Relaxed structures from a DFT study of a Ge vacancy near the interface of SiO2 on Si0.5Ge0.5(001) strained to Si

They can include metastable forms and reference structures, such as a clean host or a free molecule. Learned potentials proposed many of the starting structures, and made any amorphous part.

A periodic cell (Ge43H6O69Si89, charge -3, net moment 1 μB), relaxed in HSE06:
207
Lattice="10.8886 0 0 0 10.8886 0 0.5626 0.159 30.5215" pbc="T T T"
O 2.86 8.151 0.154
O 8.367 2.665 0.282
Si 1.698 7.076 0.642
Si 4.405 4.153 0.681
Si 3.932 9.304 0.678
Si 1.325 1.23 0.758
Si 7.281 1.537 0.815
Si 7.508 7.347 0.821
Si 9.149 9.101 0.799
Si 9.434 3.771 0.898
Si 2.808 5.395 1.919
Ge 0.139 8.215 2.019
Ge 5.612 8.216 1.997
Ge 5.714 2.791 2.096
Si 8.315 5.491 2.054
Si 2.799 10.855 2.052
Ge 0.094 2.608 2.226
Si 8.277 10.817 2.163
Ge 4.206 1.377 3.405
Si 1.527 4.078 3.435
Ge 4.193 6.762 3.381
Si 7.015 4.157 3.524
Ge 9.71 6.784 3.498
Si 1.487 9.54 3.491
Si 6.877 9.545 3.527
Ge 9.61 1.249 3.634
Si 2.881 2.762 4.832
Si 2.833 8.148 4.821
Si 8.328 2.784 4.916
Ge 0.185 5.388 4.919
Ge 5.578 5.451 4.9
Si 8.297 8.2 4.854
Ge 5.527 10.892 4.916
Ge 0.124 10.765 5.004
Ge 1.544 1.367 6.263
Ge 6.954 1.405 6.286
Si 4.184 4.094 6.273
Si 9.61 4.132 6.337
Ge 7.06 6.767 6.314
Ge 1.455 6.889 6.342
Si 4.144 9.497 6.255
Si 9.646 9.397 6.375
Ge 5.606 8.196 7.638
Si 8.298 10.846 7.642
Ge 0.146 2.767 7.669
Ge 5.611 2.82 7.701
Si 2.828 5.44 7.653
Si 2.799 10.805 7.673
Si 8.595 5.666 7.84
Ge 10.641 7.817 7.968
Ge 4.166 1.363 8.991
Si 7.1 4.191 8.983
Si 1.396 9.409 8.956
Ge 9.635 1.346 9.067
Si 1.442 4.18 9.08
Ge 4.2 6.809 9.063
Si 7.04 9.468 9.065
Ge 10.725 5.654 10.235
Si 8.563 7.976 10.197
Si 2.849 2.788 10.416
Si 8.315 2.794 10.447
Ge 5.654 5.419 10.432
Si 2.802 8.207 10.419
Ge 11.038 10.803 10.44
Ge 5.573 10.865 10.413
Si 9.573 9.43 11.736
Ge 1.559 1.35 11.809
Ge 6.931 1.401 11.827
Si 4.235 4.085 11.816
Si 9.713 4.122 11.808
Ge 1.47 6.711 11.75
Ge 7.102 6.849 11.762
Si 4.158 9.557 11.804
Ge 5.616 8.234 13.114
Si 8.238 10.784 13.117
Ge 11.07 2.74 13.203
Si 2.903 5.418 13.188
Si 8.347 5.404 13.225
Ge 10.977 8.123 13.151
Ge 5.561 2.791 13.324
Si 2.87 10.884 13.28
Ge 9.623 1.24 14.448
Si 1.464 9.444 14.519
Si 1.603 4.072 14.596
Ge 4.276 6.853 14.55
Si 6.911 9.535 14.613
Si 7.026 4.147 14.685
Ge 9.643 6.784 14.694
Ge 4.171 1.395 14.782
Si 10.935 10.709 15.823
Si 8.373 2.65 15.901
Si 2.816 8.163 15.921
Ge 11.136 5.392 16.024
Si 8.254 8.223 16.029
Ge 5.816 5.709 16.063
Ge 5.627 10.883 16.133
Si 3.015 2.996 16.173
O 1.062 0.829 16.624
Si 10.075 3.613 17.169
Si 4.233 4.603 17.302
Si 1.838 6.569 17.337
Si 3.996 9.587 17.323
Si 9.422 9.738 17.303
Si 7.33 1.165 17.368
Si 0.793 2.017 17.679
O 2.287 2.656 17.67
Ge 6.944 7.169 17.741
O 3.073 5.63 17.883
O 8.422 10.928 17.882
H 3.094 10.527 18.049
H 9.647 4.003 18.528
O 5.026 3.975 18.595
O 9.989 8.945 18.644
O 6.83 2.012 18.689
O 1.113 7.19 18.673
Si 5.351 8.541 18.86
O 11.22 1.299 19.066
Si 6.331 3.403 19.334
O 7.552 4.474 19.432
Si 10.644 7.664 19.383
O 9.607 6.41 19.475
Si 8.018 6.033 19.627
O 5.944 9.833 19.731
O 4.774 7.535 20.048
Si 10.922 1.271 20.631
O 5.843 3.102 20.84
O 11.066 8.155 20.878
O 9.336 1.205 21.015
O 0.66 2.614 21.248
O 7.768 6.319 21.238
Si 5.647 10.406 21.208
O 0.695 10.798 21.232
O 4.652 0.786 21.279
O 3.261 2.966 21.521
Si 4.595 7.679 21.644
Si 4.728 2.344 21.706
Si 10.931 9.442 21.831
O 7.04 10.904 21.84
O 1.612 4.971 21.943
O 3.076 7.267 22.019
Si 8.597 0.248 22.101
Si 1.801 3.352 22.099
O 4.944 9.211 22.061
O 9.35 9.707 22.085
O 5.562 6.705 22.492
Si 7.053 6.121 22.673
Si 2.354 6.086 22.845
O 6.997 4.565 23.146
O 5.231 2.531 23.238
O 0.766 9.164 23.242
O 8.752 0.91 23.561
O 1.575 2.836 23.61
O 3.486 5.259 23.65
O 1.355 6.72 23.938
O 7.767 6.952 23.873
Si 6.216 3.495 24.085
H 2.008 3.269 24.351
Si 0.681 8.096 24.442
O 10.049 7.776 24.8
O 7.226 2.551 24.913
Si 8.111 1.2 25.005
O 5.342 4.324 25.165
Si 3.939 5.111 25.181
Si 8.611 7.229 25.225
O 7.202 10.814 25.46
O 1.413 8.689 25.731
O 2.754 4.223 25.847
O 4.093 6.565 25.843
O 9.346 1.463 26.008
O 8.764 5.835 26.044
O 7.958 8.377 26.171
O 5.448 8.834 26.243
H 2.865 10.624 26.432
Si 6.889 9.565 26.459
O 0.791 2.679 26.688
Si 4.562 7.658 26.945
Si 2.156 9.449 26.951
Si 10.179 2.233 27.157
Si 2.06 3.564 27.156
O 9.385 3.615 27.479
Si 9.007 5.197 27.52
O 3.245 8.382 27.544
O 3.169 2.629 27.85
O 5.334 4.16 27.935
O 5.429 6.835 28.038
O 1.067 9.932 28.038
O 6.919 10.183 27.953
O 1.638 4.76 28.132
O 10.227 6.026 28.206
O 5.406 1.459 28.291
O 7.63 5.369 28.332
O 10.351 1.161 28.354
Si 4.609 2.838 28.56
Si 6.05 5.453 28.633
Si 6.171 0.235 29.054
Si 0.601 5.524 29.114
Si 11.03 10.756 29.094
O 9.932 9.754 29.727
O 1.429 6.709 29.817
H 7.78 7.278 29.905
O 5.105 10.211 29.851
O 7.262 0.921 30.005
O 4.444 3.166 30.124
O 10.89 4.463 30.147
O 5.78 5.384 30.221
O 1.015 0.359 30.336
H 2.499 2.302 30.316

A periodic cell (Ge43H6O69Si89, charge -2), relaxed in HSE06:
207
Lattice="10.8886 0 0 0 10.8886 0 0.5626 0.159 30.5215" pbc="T T T"
O 2.94 8.112 0.191
O 8.427 2.605 0.305
Si 1.752 7.051 0.649
Si 4.446 4.119 0.661
Si 4.001 9.28 0.704
Si 1.362 1.224 0.764
Si 7.333 1.487 0.837
Si 7.554 7.313 0.819
Si 9.202 9.067 0.812
Si 9.486 3.708 0.938
Si 2.847 5.353 1.9
Si 8.354 5.45 2.045
Ge 0.193 8.192 2.026
Ge 5.705 8.206 2.048
Si 2.849 10.846 2.043
Ge 5.756 2.758 2.083
Si 8.323 10.759 2.205
Ge 0.114 2.51 2.302
Ge 4.241 6.723 3.338
Ge 4.274 1.341 3.404
Si 1.574 4.035 3.412
Si 7.066 4.1 3.515
Ge 9.726 6.76 3.481
Si 1.534 9.544 3.483
Si 7.024 9.463 3.64
Ge 9.672 1.099 3.736
Si 2.928 2.745 4.803
Ge 5.599 5.414 4.847
Si 2.882 8.123 4.759
Si 8.358 2.695 4.914
Ge 0.236 5.385 4.865
Ge 5.598 10.844 4.915
Si 8.574 8.218 5.033
Ge 0.159 10.552 5.169
Ge 1.553 1.367 6.192
Si 4.181 4.117 6.232
Ge 7.011 6.837 6.203
Ge 1.313 7.069 6.242
Si 4.137 9.504 6.223
Ge 7.075 1.267 6.324
Si 9.671 4.084 6.259
Si 10.314 8.914 6.966
Ge 0.154 2.736 7.643
Ge 5.604 2.753 7.639
Si 8.307 5.444 7.623
Si 2.757 5.545 7.565
Ge 5.591 8.23 7.614
Si 2.799 10.851 7.628
Si 8.516 10.654 7.692
Ge 9.665 7.081 8.736
Si 1.222 9.515 8.772
Ge 4.135 1.395 8.981
Si 6.955 4.139 9.025
Si 1.503 4.157 8.988
Ge 4.132 6.87 9.002
Ge 9.594 1.386 9.069
Si 6.932 9.593 9.053
Ge 10.955 5.565 10.255
Si 8.264 8.184 10.34
Si 2.683 8.299 10.267
Ge 5.507 0.058 10.412
Si 2.837 2.814 10.388
Si 8.258 2.814 10.442
Ge 5.541 5.471 10.408
Ge 11.02 10.875 10.417
Ge 1.488 6.841 11.743
Si 9.554 9.529 11.747
Si 4.053 9.614 11.732
Ge 1.522 1.412 11.793
Ge 6.878 1.444 11.844
Si 4.177 4.12 11.812
Si 9.627 4.199 11.753
Ge 6.953 6.858 11.81
Ge 11.018 2.825 13.146
Ge 10.918 8.171 13.14
Ge 5.499 8.304 13.092
Si 8.192 10.84 13.128
Si 2.857 5.476 13.171
Si 8.292 5.465 13.218
Ge 5.51 2.838 13.324
Si 2.818 10.938 13.256
Ge 9.579 1.326 14.42
Si 1.413 9.501 14.497
Si 1.544 4.132 14.566
Ge 4.213 6.913 14.552
Si 6.842 9.578 14.593
Si 6.979 4.193 14.674
Ge 9.592 6.833 14.687
Ge 4.121 1.429 14.772
Si 10.883 10.776 15.791
Si 8.324 2.701 15.893
Si 2.755 8.221 15.916
Ge 11.082 5.431 16.009
Ge 5.768 5.759 16.043
Si 8.189 8.267 16.008
Si 2.961 3.041 16.142
Ge 5.569 10.918 16.129
O 1.019 0.875 16.605
Si 10.028 3.654 17.162
Si 4.186 4.64 17.276
Si 1.788 6.611 17.315
Si 3.945 9.623 17.335
Si 9.373 9.784 17.272
Si 7.277 1.204 17.351
O 2.234 2.713 17.636
Si 0.747 2.056 17.671
Ge 6.899 7.204 17.728
O 3.029 5.673 17.843
O 8.375 10.971 17.852
H 3.044 10.57 18.049
H 9.604 4.056 18.517
O 4.98 4.01 18.56
O 1.068 7.226 18.645
O 9.955 8.982 18.593
O 6.777 2.05 18.664
Si 5.312 8.567 18.865
O 11.183 1.335 19.051
Si 6.278 3.439 19.318
O 7.503 4.508 19.397
O 9.559 6.455 19.433
Si 10.601 7.706 19.357
Si 7.98 6.058 19.618
O 5.918 9.857 19.716
O 4.772 7.544 20.05
Si 10.901 1.297 20.625
O 5.792 3.139 20.82
O 11.03 8.191 20.843
O 9.316 1.222 21.006
O 0.639 2.641 21.233
O 7.754 6.326 21.229
Si 5.636 10.423 21.204
O 0.682 10.821 21.206
O 4.642 0.802 21.265
O 3.235 2.963 21.541
Si 4.707 2.356 21.708
Si 4.598 7.687 21.652
Si 10.925 9.466 21.819
O 7.033 10.913 21.825
O 1.605 4.988 21.934
O 3.082 7.27 22.019
Si 8.587 0.266 22.101
Si 1.774 3.369 22.104
O 4.941 9.223 22.054
O 9.346 9.728 22.087
O 5.573 6.721 22.5
Si 7.059 6.117 22.679
Si 2.354 6.091 22.846
O 6.996 4.556 23.131
O 5.24 2.527 23.229
O 0.784 9.172 23.21
O 8.739 0.928 23.556
O 1.52 2.861 23.612
O 3.478 5.252 23.648
O 1.356 6.73 23.932
O 7.796 6.921 23.88
Si 6.222 3.49 24.083
H 1.965 3.276 24.355
Si 0.697 8.118 24.425
O 10.061 7.817 24.782
O 7.223 2.546 24.925
Si 8.116 1.2 25.012
O 5.347 4.326 25.155
Si 3.942 5.106 25.179
Si 8.648 7.221 25.226
O 7.223 10.801 25.468
O 1.445 8.713 25.703
O 4.104 6.562 25.834
O 2.768 4.213 25.856
O 9.363 1.462 26.001
O 8.857 5.839 26.054
O 7.972 8.352 26.172
O 5.468 8.825 26.259
Si 6.915 9.547 26.463
H 2.899 10.625 26.457
O 0.823 2.647 26.692
Si 4.577 7.644 26.945
Si 2.18 9.444 26.947
Si 10.205 2.214 27.155
Si 2.094 3.528 27.164
O 9.421 3.6 27.489
Si 9.053 5.183 27.53
O 3.257 8.365 27.542
O 3.217 2.589 27.836
O 5.378 4.122 27.929
O 5.434 6.804 28.035
O 1.078 9.906 28.031
O 6.97 10.153 27.962
O 1.673 4.704 28.164
O 5.462 1.423 28.308
O 7.658 5.368 28.308
O 10.263 5.978 28.274
O 10.367 1.139 28.352
Si 4.654 2.8 28.551
Si 6.079 5.428 28.617
Si 6.227 0.198 29.068
Si 11.066 10.746 29.091
Si 0.651 5.472 29.157
O 1.486 6.671 29.833
O 9.977 9.754 29.755
H 7.79 7.264 29.91
O 5.168 10.17 29.87
O 7.32 0.868 30.032
O 4.483 3.127 30.117
O 10.98 4.412 30.221
O 5.82 5.35 30.21
O 1.088 0.363 30.305
H 2.495 2.373 30.373

A periodic cell (Ge87H12O138Si178, charge +1, net moment 1 μB), relaxed in HSE06:
415
Lattice="10.8886 10.8886 0 -10.8886 10.8886 0 0.5626 0.159 30.5215" pbc="T T T"
O -8.023 8.15 0.156
O 2.864 8.142 0.16
O -2.509 2.659 0.279
O -2.519 13.547 0.275
Si 1.705 7.06 0.616
Si -6.952 9.305 0.648
Si 3.939 9.299 0.637
Si -6.483 15.035 0.636
Si 4.413 15.038 0.624
Si 1.701 17.956 0.593
Si -9.57 12.093 0.729
Si 1.327 12.08 0.698
Si -1.741 19.985 0.748
Si -3.388 7.33 0.802
Si -1.75 9.099 0.768
Si -3.602 12.411 0.778
Si 7.291 12.413 0.773
Si -1.44 14.655 0.845
Si -3.378 18.219 0.772
Si -1.433 3.756 0.875
Si 2.828 5.387 1.909
Ge 5.623 8.202 1.943
Si 2.828 16.284 1.871
Si -2.567 5.476 2.026
Ge -5.275 8.215 1.975
Ge 0.134 8.211 1.974
Si -8.084 10.849 2.036
Si 2.813 10.849 2.016
Ge 5.715 13.663 2.043
Si -2.57 16.368 2.007
Ge 0.135 19.099 1.964
Si -2.602 10.816 2.147
Si 8.293 10.806 2.127
Ge -5.178 13.663 2.054
Ge 0.112 2.584 2.217
Ge 0.122 13.492 2.154
Ge 4.231 6.76 3.344
Ge 4.19 17.644 3.344
Si 1.547 4.054 3.41
Ge -1.172 6.78 3.45
Si -9.409 9.518 3.445
Si 1.495 9.527 3.434
Ge -6.677 12.263 3.376
Ge 4.218 12.261 3.359
Si 1.564 14.937 3.352
Ge -1.171 17.665 3.433
Si -3.87 4.129 3.472
Si -4.011 9.546 3.502
Si 6.87 9.546 3.462
Si -3.868 15.032 3.469
Ge 9.621 12.103 3.612
Ge -1.251 12.163 3.575
Si -2.584 8.183 4.808
Si 2.879 8.163 4.764
Si -7.998 13.629 4.822
Si 2.891 13.64 4.787
Ge 0.212 16.246 4.799
Ge 5.57 16.31 4.83
Si 2.839 19.046 4.788
Si -2.596 19.082 4.77
Si -2.573 2.744 4.871
Ge 0.183 5.377 4.856
Ge 0.153 10.791 4.925
Ge -5.364 10.892 4.889
Ge 5.537 10.886 4.863
Si -2.571 13.664 4.87
Ge -5.294 16.304 4.862
Ge 0.15 21.622 4.987
Ge -3.912 6.807 6.231
Ge 1.575 6.794 6.224
Si -6.752 9.498 6.23
Si 4.166 9.507 6.217
Ge -9.346 12.233 6.25
Ge 1.562 12.246 6.217
Si -1.193 14.99 6.241
Si 4.2 14.965 6.22
Si -1.223 4.056 6.256
Si -1.275 9.482 6.273
Ge -3.918 12.279 6.257
Ge 6.958 12.258 6.255
Si -6.681 14.971 6.251
Ge -3.86 17.72 6.253
Ge 1.499 17.67 6.252
Si -1.318 20.292 6.321
Si -2.577 5.398 7.624
Ge -5.318 8.204 7.631
Ge 0.147 8.157 7.634
Ge 5.586 8.208 7.633
Si 2.852 10.842 7.633
Si -2.592 10.859 7.649
Ge 0.149 13.611 7.631
Ge 5.582 13.657 7.648
Si 2.886 16.311 7.627
Si -2.313 16.507 7.648
Ge 0.151 2.728 7.668
Si 2.881 5.414 7.658
Si -8.111 10.771 7.652
Si 8.289 10.847 7.657
Ge -5.244 13.709 7.663
Ge -0.176 18.7 7.757
Si 1.548 4.068 9.047
Ge -1.238 6.765 9.033
Si -3.94 9.539 9.044
Si 1.514 9.514 9.032
Ge -6.71 12.24 9.006
Ge 4.176 12.258 9.01
Si 1.533 14.974 8.987
Si 6.988 14.971 9.047
Si -3.765 15.111 9.035
Si 1.361 20.252 9.034
Ge 4.212 6.813 9.064
Si 6.976 9.513 9.057
Ge -1.252 12.243 9.062
Ge 9.629 12.228 9.072
Ge 4.201 17.694 9.063
Ge 0.154 5.381 10.447
Si -2.593 8.167 10.392
Ge -5.332 10.894 10.435
Si -7.999 13.627 10.438
Si -2.524 19.024 10.387
Si 2.835 19.094 10.441
Si 2.848 8.206 10.453
Ge 0.141 10.836 10.456
Ge 5.563 10.892 10.454
Si 2.866 13.649 10.461
Si 8.298 13.64 10.474
Si -2.59 13.657 10.453
Ge -5.248 16.317 10.453
Ge 0.193 16.259 10.475
Ge 5.617 16.307 10.458
Ge 0.132 21.704 10.463
Ge 1.542 6.775 11.849
Si -1.292 9.487 11.8
Si 9.59 9.489 11.818
Si -6.734 9.586 11.833
Si 4.159 9.582 11.84
Ge -9.321 12.225 11.832
Ge 1.555 12.236 11.838
Si -6.649 14.963 11.834
Si 4.221 14.975 11.849
Si -1.229 4.071 11.868
Ge -3.88 6.81 11.865
Ge -3.983 12.303 11.865
Ge 6.912 12.295 11.883
Si -1.276 14.992 11.856
Ge -3.862 17.711 11.856
Ge 1.532 17.707 11.867
Ge 0.176 2.716 13.232
Si 2.93 5.406 13.238
Ge 0.064 8.123 13.201
Ge -5.318 8.25 13.172
Ge 5.58 8.261 13.183
Si -2.662 10.814 13.154
Si 8.217 10.81 13.185
Ge 0.192 13.643 13.223
Ge 0.051 19.029 13.233
Si -2.543 5.415 13.28
Si -8.023 10.888 13.317
Si 2.866 10.894 13.321
Si -2.558 16.323 13.303
Si 2.918 16.293 13.259
Ge -5.339 13.691 13.367
Ge 5.545 13.69 13.375
Si 1.457 9.454 14.541
Ge 9.613 12.145 14.5
Ge -1.29 12.17 14.473
Si 1.6 4.058 14.616
Ge 4.267 6.854 14.61
Si -3.981 9.546 14.642
Si 1.589 14.966 14.639
Ge 4.261 17.762 14.62
Si 1.466 20.346 14.562
Si 6.905 9.543 14.662
Si -3.883 15.042 14.735
Si 7.016 15.042 14.728
Ge -1.252 6.786 14.75
Ge -6.726 12.288 14.82
Ge 4.16 12.288 14.826
Ge -1.254 17.678 14.775
Si 0.046 10.746 15.833
Si 10.938 10.732 15.865
Si -2.521 13.559 15.947
Si 8.371 13.554 15.95
Ge 0.254 5.377 16.045
Si 2.802 8.178 15.955
Si 2.801 19.069 15.977
Ge -5.071 5.723 16.107
Ge 5.818 5.729 16.114
Si -2.646 8.238 16.064
Si 8.242 8.244 16.085
Ge 0.246 16.274 16.077
Si 3.007 2.999 16.211
Ge -5.271 10.882 16.16
Ge 5.614 10.886 16.176
Si 3.006 13.885 16.22
O 1.078 0.892 16.583
O 1.072 11.782 16.571
Si -0.809 3.621 17.216
Si -0.815 14.504 17.224
Si 4.229 4.607 17.342
Si -1.464 9.762 17.33
Si 4.231 15.498 17.347
Si 1.827 6.576 17.363
Si -6.903 9.612 17.364
Si 3.976 9.602 17.36
Si 9.431 9.759 17.358
Si -3.578 12.062 17.396
Si 7.316 12.065 17.408
Si 1.83 17.47 17.386
Si 0.797 2.016 17.717
O 2.287 2.67 17.699
Si 0.791 12.898 17.713
O 2.282 13.553 17.703
Ge -3.949 7.19 17.777
Ge 6.937 7.186 17.787
O 3.067 5.642 17.883
O -2.476 10.942 17.878
O 8.416 10.943 17.892
O 3.07 16.53 17.895
H -7.818 10.578 18.03
H 3.057 10.562 18.028
H -1.243 4.048 18.557
O -0.885 8.962 18.637
O -5.87 14.867 18.616
H -1.252 14.912 18.569
O 5.024 14.865 18.614
O 1.097 7.203 18.67
O -4.079 12.914 18.689
O 6.816 12.915 18.703
O 1.1 18.096 18.693
O -0.897 19.843 18.669
Si -5.55 8.564 18.904
Si 5.33 8.559 18.904
O 0.318 1.24 19.048
O 0.312 12.117 19.041
O -3.339 4.487 19.413
Si -0.248 7.684 19.412
Si -4.565 14.298 19.371
Si 6.328 14.302 19.376
O -3.342 15.369 19.409
Si -0.252 18.563 19.433
O -1.294 6.436 19.461
O -1.292 17.309 19.466
Si -2.867 6.032 19.661
O -4.948 9.857 19.733
O 5.927 9.857 19.729
Si -2.868 16.914 19.66
O -6.118 7.538 20.055
O 4.764 7.536 20.058
Si 0.044 1.258 20.637
Si 0.046 12.152 20.632
O 0.18 8.175 20.887
O -5.035 13.993 20.867
O 5.85 14.004 20.87
O 0.168 19.046 20.913
O -1.537 12.096 21.014
O 9.347 12.092 21.011
O 0.687 2.623 21.175
O -3.123 6.32 21.249
Si -5.231 10.417 21.233
Si 5.647 10.42 21.228
O -10.178 10.793 21.238
O 0.721 10.805 21.24
O 0.69 13.523 21.151
O -3.132 17.205 21.244
O -6.226 11.681 21.29
O 4.656 11.689 21.283
O -7.617 13.865 21.516
O 3.27 13.873 21.519
Si -6.298 7.68 21.664
Si 4.585 7.683 21.667
Si -6.161 13.236 21.735
Si 4.725 13.241 21.735
O -3.827 10.904 21.833
O 7.052 10.906 21.827
O 1.614 4.977 21.917
Si 0.067 9.458 21.861
O 1.611 15.876 21.907
Si 0.053 20.342 21.872
O 3.065 7.275 22.021
O 3.068 18.17 22.017
Si 1.8 3.359 22.073
O -5.928 9.209 22.064
O 4.947 9.215 22.061
O -1.514 9.724 22.108
O 9.361 9.723 22.114
Si -2.274 11.15 22.116
Si 8.604 11.151 22.114
Si 1.794 14.257 22.062
O -5.33 6.692 22.486
O 5.558 6.703 22.493
Si -3.841 6.112 22.693
Si -3.844 17.005 22.691
Si 2.347 6.083 22.841
Si 2.345 16.979 22.834
O -3.888 4.555 23.148
O -3.893 15.449 23.15
O 0.802 9.166 23.256
O -5.658 13.42 23.262
O 5.23 13.418 23.262
O 0.783 20.062 23.273
O 1.538 2.829 23.57
O 3.484 5.257 23.638
O -2.136 11.829 23.565
O 8.74 11.835 23.56
O 1.518 13.726 23.557
O 3.48 16.148 23.629
O 1.345 6.705 23.934
O -3.134 6.949 23.884
O 1.346 17.6 23.93
O -3.121 17.846 23.869
Si -4.67 14.387 24.105
Si 6.217 14.386 24.104
H 1.979 3.237 24.319
H 1.96 14.131 24.308
Si 0.686 8.085 24.445
Si 0.685 18.974 24.456
O -0.846 7.79 24.776
O -0.839 18.663 24.806
O -3.665 13.445 24.942
O 7.217 13.446 24.949
Si -2.784 12.092 25.011
Si 8.1 12.093 25.01
Si 3.933 5.111 25.17
Si -2.269 7.23 25.222
O -5.543 15.232 25.174
O 5.343 15.237 25.166
Si 3.928 16.001 25.161
Si -2.275 18.113 25.221
O -3.688 10.806 25.449
O 7.198 10.805 25.445
O 2.758 4.202 25.829
O 1.407 8.652 25.753
O 2.753 15.089 25.816
O 4.059 17.448 25.846
O 1.414 19.543 25.76
O 4.067 6.559 25.853
O -2.093 5.836 26.043
O -1.555 12.331 26.03
O 9.333 12.333 26.025
O -2.13 16.71 26.034
O -2.922 8.367 26.181
O 7.955 8.362 26.176
O -5.437 8.82 26.217
O 5.443 8.827 26.23
Si -3.998 9.552 26.433
Si 6.888 9.552 26.432
H -8.029 10.625 26.405
H 2.842 10.624 26.422
O 0.79 2.659 26.669
O 0.786 13.551 26.677
Si -6.328 7.656 26.924
Si 4.555 7.657 26.934
Si -8.717 9.446 26.942
Si 2.156 9.438 26.945
Si -0.708 2.226 27.145
Si 2.06 3.543 27.125
Si 2.057 14.44 27.119
Si -0.712 13.114 27.153
O -1.486 3.612 27.494
Si -1.872 5.191 27.509
O -1.495 14.499 27.498
Si -1.887 16.077 27.502
O -7.62 8.399 27.559
O 3.255 8.393 27.561
O -7.729 13.499 27.846
O 3.161 13.511 27.839
O -3.978 10.164 27.94
O 6.921 10.169 27.937
O -5.562 15.045 27.937
O 5.338 15.041 27.929
O -5.459 6.834 28.028
O 5.423 6.838 28.041
O 1.641 4.736 28.117
O 1.072 9.915 28.053
O 1.642 15.643 28.099
O 1.101 20.825 28.056
O -0.667 6.014 28.244
O -0.674 16.918 28.205
O -3.25 5.367 28.328
O 5.409 12.347 28.292
O -5.475 12.351 28.296
O -3.257 16.253 28.336
O -0.526 12.056 28.376
O 10.367 12.06 28.37
Si -6.289 13.722 28.537
Si 4.602 13.723 28.53
Si -4.839 16.343 28.607
Si 6.058 16.342 28.596
Si -4.712 11.115 29.021
Si 6.179 11.115 29.016
Si 0.616 5.5 29.093
Si 0.132 10.741 29.073
Si 11.036 10.754 29.071
Si 0.605 16.409 29.064
O -0.981 9.74 29.713
O 9.928 9.742 29.698
O 1.452 6.679 29.815
O 5.117 10.21 29.842
O 1.436 17.587 29.794
H -3.125 7.25 29.896
O -5.775 10.22 29.855
H -3.111 18.137 29.866
O -3.618 11.779 30
O 7.27 11.784 29.995
O -6.467 14.047 30.116
O 4.421 14.051 30.107
O 0.029 15.357 30.133
O 0.059 4.45 30.176
H 2.497 13.123 30.229
O -5.103 16.27 30.214
O 5.796 16.27 30.202
H 2.492 2.273 30.287
O -9.915 11.212 30.379
O 0.971 11.185 30.377
